Calculated properties

MgO (Fm-3m), defect pair of Ti on the Mg site and Sc on the Mg site, charge +1, spin 1, about C2v symmetry, nucleus: Sc with 6 O at 2.10 to 2.13 Å, part of the defect, 2.88 Å from the atom with the most spin
functional: DD-PBE0 on HSE06 geometries
net spin on the atom (in its Voronoi cell): 0.101 electrons

ordered Hf₀.₅Zr₀.₅O₂ (Pc), defect pair of the H interstitial and W on the Hf site, polar orthorhombic phase, Hf and Zr in alternate (001) planes, charge -1, spin 1, about C1 symmetry, nucleus: W with 1 H at 1.70 Å and 6 O at 2.05 to 2.20 Å, part of the defect and with the most spin
functional: PBEsol on HSE06 geometries
net spin on the atom (in its Voronoi cell): 1.308 electrons

Ge-I, defect pair of a vacancy and a substitutional In atom, at the measured lattice, charge -2, spin 1/2, about C2h symmetry, nucleus: In with 6 Ge at 2.83 to 2.86 Å, part of the defect, 2.85 Å from the atom with the most spin
functional: HSE06 hybrid DFT
remark: probably depends on the cell's size; sensitive to the k-mesh
net spin on the atom (in its Voronoi cell): -0.003 electrons
net s spin on the atom (in its PAW sphere): -0.011 electrons
net p spin on the atom (in its PAW sphere): -0.017 electrons
net d spin on the atom (in its PAW sphere): 0.031 electrons

wurtzite GaN, defect pair of Ge on the Ga site and Fe on the Ga site, charge 0, spin 2, about C1 symmetry, nucleus: Fe with 4 N at 2.02 to 2.10 Å, part of the defect and with the most spin
functional: PBEsol on HSE06 geometries
net spin on the atom (in its Voronoi cell): 3.428 electrons